Computed values

At the LDA level, polar orthorhombic (Pca21) HfO2 with Ce on 6.25% of the cation sites ((111) film at +2% biaxial strain, one quasi-random Hf30Ce2O64 cell, single domain, axis 1 the long one and 3 along the polarization as counted from fluorite) (remark: not checked against measurements) shows a C<sub>11</sub> of 352 GPa, a C<sub>22</sub> of 393 GPa, a C<sub>33</sub> of 383 GPa, a C<sub>23</sub> of 128 GPa, a C<sub>13</sub> of 107 GPa and a C<sub>12</sub> of 136 GPa. At the r²SCAN+rVV10 level, wurtzite GaN with Gd on 33.3% of the cation sites ((0001) film at +3% biaxial strain, one quasi-random Ga32Gd16N48 cell, single domain) (remark: not checked against measurements) shows a C<sub>11</sub> of 204 GPa, a C<sub>12</sub> of 104 GPa, a C<sub>13</sub> of 101 GPa, a C<sub>33</sub> of 207 GPa and a C<sub>44</sub> of 70 GPa. According to r²SCAN+rVV10, wurtzite Al<sub>0.67</sub>Sc<sub>0.33</sub>N containing 50 at.% gallium relative to total cations (stress-free, one quasi-random Ga24Sc16Al8N48 cell, single domain) (remark: not checked against measurements) has a C<sub>11</sub> of 293 GPa, a C<sub>12</sub> of 145 GPa, a C<sub>13</sub> of 127 GPa, a C<sub>33</sub> of 232 GPa and a C<sub>44</sub> of 83 GPa. At the r²SCAN+rVV10 level, Y,W-codoped polar orthorhombic ZrO<sub>2</sub> (Pca2₁) with 12.5% Y and 6.25% W on the cation sites (stress-free, one quasi-random Zr26Y4W2O64 cell, single domain, axis 1 the long one and 3 along the polarization as counted from fluorite) (remark: not checked against measurements) shows a C<sub>11</sub> of 316 GPa, a C<sub>22</sub> of 347 GPa, a C<sub>33</sub> of 347 GPa, a C<sub>23</sub> of 115 GPa, a C<sub>13</sub> of 94 GPa and a C<sub>12</sub> of 119 GPa. At the HSE06 level, oxygen-doped wurtzite Al<sub>0.83</sub>Sc<sub>0.17</sub>N (6.25% of the anion sites) with 2.08% compensating cation vacancies (stress-free, one quasi-random Al39Sc8N45O3 cell, single domain) (remark: not checked against measurements) shows a C<sub>11</sub> of 340 GPa, a C<sub>12</sub> of 141 GPa, a C<sub>13</sub> of 122 GPa, a C<sub>33</sub> of 262 GPa and a C<sub>44</sub> of 108 GPa. According to r2SCAN, Y,W-codoped polar orthorhombic Hf<sub>0.5</sub>Zr<sub>0.5</sub>O<sub>2</sub> (Pca2₁) with 12.5% Y and 6.25% W on the cation sites (stress-free, one quasi-random Hf13Zr13Y4W2O64 cell, single domain, axis 1 the long one and 3 along the polarization as counted from fluorite) (remark: not checked against measurements) has a C<sub>11</sub> of 291 GPa, a C<sub>22</sub> of 359 GPa, a C<sub>33</sub> of 358 GPa, a C<sub>23</sub> of 118 GPa, a C<sub>13</sub> of 84 GPa and a C<sub>12</sub> of 111 GPa. According to LDA, wurtzite AlN with Si on 6.25% of the cation sites and compensating vacancies on 2.08% of the cation sites ((0001) film at -1% biaxial strain, one quasi-random Al44Si3N48 cell, single domain) (remark: not checked against measurements) has a C<sub>11</sub> of 402 GPa, a C<sub>12</sub> of 153 GPa, a C<sub>13</sub> of 110 GPa, a C<sub>33</sub> of 388 GPa and a C<sub>44</sub> of 108 GPa. At the r2SCAN level, polar orthorhombic (Pca21) HfO2 with Y on 6.25% of the cation sites and compensating vacancies on 1.56% of the O sites ((111) film at -2% biaxial strain, one quasi-random Hf30Y2O63 cell, single domain, axis 1 the long one and 3 along the polarization as counted from fluorite) (remark: not checked against measurements) shows a C<sub>11</sub> of 415 GPa, a C<sub>22</sub> of 413 GPa, a C<sub>33</sub> of 410 GPa, a C<sub>23</sub> of 142 GPa, a C<sub>13</sub> of 137 GPa and a C<sub>12</sub> of 173 GPa.